Computed values

formula, space group, case, theory, result, expt.
α-Ta(1 1 1) surface, -, 6.7 Å thick film, GGA-PBE, work function φ 3.78 eV, "work function 4 eV (bcc, single crystal, (111) face, thermionic emission)"
orthorhombic YScIn2N4, "Pmm2, no. 25", "neutral N vacancy (site 3 of 4), 32-atom supercell", r2SCAN meta-GGA, calculated largest energy gap near the Fermi level 1.473 eV; calculated energy separation between the highest filled and lowest empty states 0.000 eV, -
rock-salt BaS, "Fm-3m, no. 225", -, HSE06@PBE, calculated bandgap energy 3.07 eV, "band gap 3.81 eV (NaCl type, single crystal, 2 K, indirect, X conduction band to Γ valence band)"
tetragonal SnPbO2, "P4/nmm, no. 129", "2D sheet, 2-layer", HSE06@PBE, E_vac − E_CBM 3.41 eV, -